First-principles data

* Mg$_{2}$HgSeTe$_{2}$ in Cm: r²SCAN CBM effective mass 0.16 mₑ
* Cs$_{3}$KPb$_{4}$O$_{6}$ in R3: GGA-PBEsol average electronic part of the relative permittivity 4.828, n$_{avg}$ (long-wavelength limit, mean over directions) 2.197, optical anisotropy Δn (n$_{e}$ − n$_{o}$) 0.008